Within GGA-PBEsol, platinum atoms randomly occupying rhodium lattice sites in cubic metallic rhodium (space group Fm-3m, No. 225) (N_defects/N_sites = 5.8/100) is found to have a root-mean-square displacement of atoms from their ideal lattice positions of 0.02 angstrom and a largest eigenvalue of the strain tensor relative to the volume-matched perfect crystal, in any cell, accurate to within 2 points of 0.1 %.
Randomly placed Ta atoms on Ru sites in Ru (space group P63/mmc) (3.1 per 100 lattice sites) was studied in GGA-PBEsol, where its root-mean-square displacement of atoms from their ideal lattice positions equals 0.03 angstrom and its largest eigenvalue of the strain tensor relative to the volume-matched perfect crystal, in any cell, accurate to within 2 points equals 0.1 %.
Tin atoms randomly occupying aluminum lattice sites in cubic aluminium (space group Fm-3m, No. 225) (N_defects/N_sites = 12.0/100) was studied in GGA-PBEsol, where its root-mean-square displacement of atoms from their ideal lattice positions equals 0.12 angstrom and its largest eigenvalue of the strain tensor relative to the volume-matched perfect crystal, in any cell, accurate to within 2 points equals 0.6 %.
Within GGA-PBEsol, magnesium atoms randomly occupying aluminum lattice sites in cubic IrAl (space group Pm-3m, No. 221) (50% of Al sites, equivalent to 25.0 per 100 total lattice sites) is found to have a root-mean-square displacement of atoms from their ideal lattice positions of 0.06 angstrom and a largest eigenvalue of the strain tensor relative to the volume-matched perfect crystal, in any cell, accurate to within 2 points of 0.2 %.
Aluminum atoms randomly occupying silicon lattice sites in cubic cobalt disilicide (space group Fm-3m, No. 225) (4% of Si sites, equivalent to 2.9 per 100 total lattice sites) was studied in GGA-PBEsol, where its root-mean-square displacement of atoms from their ideal lattice positions equals 0.03 angstrom and its largest eigenvalue of the strain tensor relative to the volume-matched perfect crystal, in any cell, accurate to within 2 points equals 0.3 %.
Gallium atoms randomly occupying copper lattice sites in cubic copper (space group Fm-3m, No. 225) (N_defects/N_sites = 12.0/100) was studied in GGA-PBEsol, where its root-mean-square displacement of atoms from their ideal lattice positions equals 0.05 angstrom and its largest eigenvalue of the strain tensor relative to the volume-matched perfect crystal, in any cell, accurate to within 2 points equals 0.6 %.
Within GGA-PBEsol, rhodium atoms randomly occupying tantalum lattice sites in cubic tantalum metal (space group Im-3m, No. 229) (N_defects/N_sites = 3.0/100) is found to have a root-mean-square displacement of atoms from their ideal lattice positions of 0.03 angstrom and a largest eigenvalue of the strain tensor relative to the volume-matched perfect crystal, in any cell, accurate to within 2 points of 0.2 %.
Antisite mixing between the sublattices of orthorhombic titanium monosilicide (space group Pnma, No. 62) (Bragg–Williams order parameter 0.50, with 1 for perfect order and 0 for complete disorder, initialized ferromagnetically) was studied in GGA-PBEsol (remark: the lattice partly rebuilt itself on relaxing; a cell changed shape, which a film might not allow; relaxed without spin), where its root-mean-square displacement of atoms from their ideal lattice positions equals 0.90 angstrom and its largest eigenvalue of the strain tensor relative to the volume-matched perfect crystal, in any cell, accurate to within 2 points equals 16.0 %.